optB88-vdW run on SrFeRhP2 (I-4m2) finished: bulk modulus = 94 GPa
DFT-LDA run on cubic ScCu₄Cd (F4̄3m), ε_biax = +2.4% in the (110) plane finished: volume = 14.0 A^3/atom
MACE-MPA-0+D3(BJ) (machine-learned potential) run on monoclinic CdSnSiO₅ (C2/c), -2.4% strain along [001], no Poisson relaxation finished: strain energy Es = 4.627 meV/atom, applied uniaxial stress (σ > 0 for tension) = -5.116 GPa
OFR2 run on rhombohedral InGaSSe₂ (R3m) finished: electron effective mass m* = 0.14 m_0
vdW-DF2 run on Ni6Ga4MgAl (I4/mmm) finished: near-Fermi-level density of states (DOS, window half-width ≈ 0.4 eV) = 0.494 states/eV per atom
PET-MAD-S 1.6 (machine-learned potential) run on trigonal Rb₂YScS₄ (P3̄m1) finished: volume = 25.9 A^3/atom
PET-MAD-S 1.6 (machine-learned potential) run on tetragonal Ti₃MoIn₂ (P4/mmm) (remark: without LO-TO splitting) finished: highest-frequency Γ mode without LO–TO splitting = 287 cm⁻¹
PET-OMat-S (machine-learned potential) run on hexagonal ordered Hf₀.₅Zr₀.₅As₀.₅P₀.₅ (P6₃mc) finished: bulk modulus = 132 GPa
DFT-LDA run on cubic Ca₃InN (Pm3̄m) finished: volume = 22.5 A^3/atom
EAM (force field) run on hexagonal PtAl₃ (P6₃/mmc) finished: volume = 16.9 A^3/atom
HSE run on orthorhombic TiNb₂VN₄ (Pmm2) finished: near-Fermi-level density of states (DOS, window half-width ≈ 0.2 eV) = 0.327 states/eV per atom
r²SCAN run on orthorhombic ordered Mg₀.₇₅Zn₀.₂₅O (Pmm2), external pressure of 12 GPa finished: directionally averaged lattice thermal conductivity κL at 300 K = 40.94 W/m·K, κl,avg (300 K, no isotope scattering) = 43.02 W/m·K
GGA-PBEsol run on Ba2As (I4/mmm), -1.5% biaxial strain in the (100) plane (remark: without LO-TO splitting) finished: highest-frequency Γ mode without LO–TO splitting = 149 cm⁻¹
PET-MAD-S 1.6 (machine-learned potential) run on orthorhombic ordered InSe₀.₅S₀.₅ (Pmn2₁) (remark: without LO-TO splitting) finished: highest-frequency Γ mode without LO–TO splitting = 312 cm⁻¹
HSE run on orthorhombic MgGa₂O₄ (magnesium gallium oxide) (Cmcm) finished: volumetric mass density = 5.774 g/cm3, avg. NN distance rNN = 1.967 Å, a = 2.872 Å, b lattice parameter = 9.515 Å, unit-cell edge length c = 9.586 Å, mean distance d_avg of the 6 nearest atoms from the Ga site = 1.996 Å [lab value: MgGa2O4 (spinel, Fd-3m): density = 5.298 g/cm³ (X-ray density)]
RS-DDH run on tetragonal ordered BeSn₀.₅Ge₀.₅As₂ (I4̄), ε_biax = +1% in the (001) plane finished: calculated band gap = 1.20 eV
r²SCAN run on RbVOBr3Cl (P1) finished: G_VRH = 5.62 GPa, isotropic Young's modulus in the Voigt–Reuss–Hill (VRH) scheme = 14.16 GPa, highest zone-center phonon frequency of the computed cell = 1053 cm⁻¹, mixing enthalpy with respect to C2 RbVOBr₄ and C2 RbVOCl₄ = -1.265 meV/atom, Poisson's ratio (Hill) = 0.261, vL (polycrystal) = 2.215 km s⁻¹
r²SCAN run on rhombohedral ordered ZnSn₀.₅Si₀.₅O₃ (R3) finished: electron effective mass m* = 0.27 m_0
GGA-PBEsol run on cubic MgZrNi₂ (Fm3̄m), [001]–[110] shear strain: +2.25% (remark: without LO-TO splitting) finished: highest-frequency Γ mode without LO–TO splitting = 308 cm⁻¹
r²SCAN run on rhombohedral InAlO₃ (R3m), +1% uniaxial strain parallel to [112̄0] finished: calculated band gap = 2.85 eV
GGA-PBEsol run on hexagonal Zr₅C₂N₃ (P6̄m2) finished: bulk resistivity at room temperature = 64.0 μΩ·cm
MACE-MPA-0 (machine-learned potential) run on TiNbMo3 (R3m) finished: lowest optical-branch frequency at the BZ center (negative for an imaginary mode) = 193.9 cm⁻¹
GGA-PBEsol run on rhombohedral ordered ScZn₀.₇₅Mg₀.₂₅ (R3̄m) finished: bulk resistivity at room temperature = 41.1 μΩ·cm
r²SCAN run on monoclinic Cs₃Bi₃Se₅S (Cm) finished: electron effective mass m* = 0.21 m_0